Simulation summary

* AlLa₂O₆Sc (R-3): r²SCAN (remark: doubtful) reciprocal of the direction-averaged inverse hole effective mass 1.068 m_0
* As₂O₃Zr₃ (Cmcm): r²SCAN reciprocal of the direction-averaged inverse hole effective mass 0.760 m_0
* LiLa2AuO2Te2 (P-4m2): MVS reciprocal of the direction-averaged inverse hole effective mass 0.498 m_0
* NaHgSbS4 (I-4): GGA-PBEsol reciprocal of the direction-averaged inverse hole effective mass 1.687 m_0, GH 3.64 GPa, modulus of elasticity (Hill average) 10.15 GPa, elastic modulus C11 22.11 GPa, elastic modulus C12 12.30 GPa
* Al₂NP (Pmc2₁): GGA-PBEsol reciprocal of the direction-averaged inverse hole effective mass 0.439 m_0, GH 63.79 GPa, modulus of elasticity (Hill average) 164.1 GPa, νH 0.286, empirically estimated Vickers hardness 9.633 GPa
* GeO₆PbTe (P312): r²SCAN reciprocal of the direction-averaged inverse hole effective mass 0.654 m_0
* Ba2Nb2O7 (C2/m): r²SCAN reciprocal of the direction-averaged inverse hole effective mass 2.764 m_0
* GeO₆SnZr (Cm): r²SCAN reciprocal of the direction-averaged inverse hole effective mass 3.785 m_0, frequency of the highest optical mode at Γ in the computed cell 791.8 1/cm
* CdHgZnTe3 (P3m1): r²SCAN reciprocal of the direction-averaged inverse hole effective mass 0.123 m_0
* Cu2CdGeS3Se (Cm): GGA-PBEsol (remark: doubtful: the gap is so narrow that the bands may be inverted) reciprocal of the direction-averaged inverse hole effective mass 0.593 m_0
* FeH₆Mg₂ (Fm-3m): DFT-LDA (remark: doubtful) reciprocal of the direction-averaged inverse hole effective mass 6.996 m_0
* ordered Mg₀.₅Cd₀.₂₅Hg₀.₂₅S₀.₅Se₀.₅ (Pmm2): GGA-PBEsol (remark: doubtful) reciprocal of the direction-averaged inverse hole effective mass 0.344 m_0
* Rb2LaYTe4 (P2/m): GGA-PBEsol reciprocal of the direction-averaged inverse hole effective mass 0.403 m_0, GH 16.15 GPa, modulus of elasticity (Hill average) 40.70 GPa, νH 0.260, polycrystalline P-wave velocity 3.157 km s⁻¹, shear sound speed (polycrystalline) 1.798 km s⁻¹
* Cl₂CsI₂KPd (P2/m): GGA-PBEsol reciprocal of the direction-averaged inverse hole effective mass 1.324 m_0, GH 6.19 GPa, modulus of elasticity (Hill average) 15.69 GPa, frequency of the highest optical mode at Γ in the computed cell 324.3 1/cm, νH 0.267, polycrystalline P-wave velocity 2.213 km s⁻¹
* NaInGeO4 (I-4): MS-PBEl (remark: doubtful) reciprocal of the direction-averaged inverse hole effective mass 6.226 m_0
* Ca₂O₅Zn₃ (R3m): r²SCAN reciprocal of the direction-averaged inverse hole effective mass 1.121 m_0